First-principles data

gaseous Mn(SiH3)(CO)4⁺ (doublet, rearranged, cation of: tetracarbonyl(silyl)manganese) was studied in PBE0-D3(BJ)//ωB97X-D3(BJ), where its relative electronic energy of the quartet state (doublet = 0) equals 0.50 eV.